{"formula": "single V atom adsorbed on Ti(0001)", "xc": "r²SCAN+rVV10", "remark": "this method missed its lab check on metal adatoms", "adatom adsorption energy, E_ads = E(slab+atom) − E(slab) − E(atom) [eV]": -3.986}